Simulation summary

low-density a-InGaZnO4 (ρ = 5.24 g/cm³), In atom (neighbours O at 2.00, 2.18, 2.21 and 2.22 Å; nearest metal In at 3.03 Å; 2.19 Å from the defect) with the most spin in its sphere at an O vacancy (charge +1; the missing O was bonded to 2 In and 2 Zn; nearest metals In at 2.2 Å, Zn at 2.4 Å, In at 2.5 Å, Zn at 2.6 Å and Ga at 3.7 Å) by DFT-r2SCAN (remark: a learned potential made the glass; this form is never the stable one in HSE06) -> local s spin magnetization inside the PAW sphere 0.077 electrons, spin-up minus spin-down p occupancy of the atom's PAW sphere 0.051 electrons, spin-up minus spin-down d occupation in the atom's PAW sphere 0.005 electrons